[r²SCAN] Ca2AgTaO6 in P21/m, (12-1) surface: valence band maximum below the vacuum level = 7.0 eV
[r²SCAN, from the optical spectrum] Sc2Ag3 in I4/mmm, wavelength: 633, thickness: 10: Drude plasma frequency = 4.22 eV
[r²SCAN+rVV10] CsHoTe2(10-11) surface in P6_3/mmc: surface energy per unit area = 0.5 J/m²
[r²SCAN] Rb2Sb4S7(1 0 -2) surface in P2_1/c: surface energy per unit area = 0.2 J/m²